Calculated properties

* tetragonal SrMoO4, H incorporated on the O sublattice (H_O), 2.5% H doping: hybrid DFT (HSE06) (remark: doubtful: differences from other cells or methods may come from unequal k-meshes, smearings or other settings) maximum local spin moment 0.464 Bohr magnetons
* KMoPO5Cl(100) surface [P4/nmm, No. 129], film thickness 12.9 Å: rMS-RPBEl maximum local spin moment 0.860 Bohr magnetons
* Ca2VO3 [C2/m]: DFT (r2SCAN) maximum local spin moment 2.315 Bohr magnetons
* Rb2RuCl5Br(100) surface [I4mm, No. 107], film thickness 14.1 Å: DFT (r2SCAN) maximum local spin moment 1.464 Bohr magnetons
* MnCo5Ga4(101) surface [P4/mmm, No. 123], film thickness 11.1 Å: r²SCAN+rVV10 (remark: doubtful) maximum local spin moment 3.756 Bohr magnetons
* LiCrGe2O6(010) surface [C2/c, No. 15], film thickness 8.5 Å: PBEsol+SOC maximum local spin moment 2.754 Bohr magnetons, magnitude of the largest atomic orbital magnetic moment 0.047 Bohr magnetons
* NiPtF6 [R-3, No. 148]: BLYP maximum local spin moment 1.619 Bohr magnetons
* MnSn4Te4Se [I4]: DFT-PBEsol maximum local spin moment 4.121 Bohr magnetons, mixing energy relative to MnSn4Te5 and MnSn4Se5 in the I4 structure -3.526 meV per atom
* V2TiO5(001) surface [Cmcm, No. 63], film thickness 14.6 Å: hybrid DFT (HSE06) (remark: doubtful: the result may have an error that comes from the set-up or the analysis) maximum local spin moment 1.634 Bohr magnetons
* Ba8BO15 [Cm, No. 8]: optB86b-vdW (remark: doubtful: the moment doesn't fit the electron count, so bands are partly filled on this k-mesh) maximum local spin moment 0.148 Bohr magnetons
* Cd2Al7GeAs8S2 [Cm, No. 8], dopants far apart: optB88-vdW maximum local spin moment 0.001 Bohr magnetons
* V2Pt3S3Se7 [Cm, No. 8]: r²SCAN+D3(BJ) maximum local spin moment 1.258 Bohr magnetons